Task: estimate the r²SCAN result for Ca2Cu5Al5 (Pmmm, #47).
Answer: electron-phonon coupling parameter λ_ep 0.33, partial λ of the lowest three phonon branches relative to λ_tot 15 %, superconducting transition temperature 0.00 K, T_c (anisotropic) 0.00 K, Sommerfeld constant γ including the electron-phonon factor (1 + λ) 14 mJ/(K² mol of formula units) and total DOS at the Fermi level (both spins) 0.38 per eV per atom

Q: What does r²SCAN give for Pd7Cu (Fm-3m) (remark: without LO-TO splitting)?
A: The highest phonon wavenumber at q = 0 (without LO–TO splitting) is 239 1/cm.

Task: estimate the r²SCAN result for KCu2VS4 (Ama2, #40) (calculated at 300 K).
Answer: κ_L,a 0.37 W m⁻¹ K⁻¹, κ_L,b 0.28 W m⁻¹ K⁻¹ and κ_lat (c axis) 0.68 W m⁻¹ K⁻¹

Task: estimate the r²SCAN result for LiCaAlN2 (P21/c, #14) (calculated at 600 K).
Answer: κ_L along a in a single 100 nm grain 3.6 W m⁻¹ K⁻¹, lattice contribution to the thermal conductivity along b within one grain of size 100 nm 3.9 W m⁻¹ K⁻¹ and κ_L ∥ c (within one 100 nm grain) 4.1 W m⁻¹ K⁻¹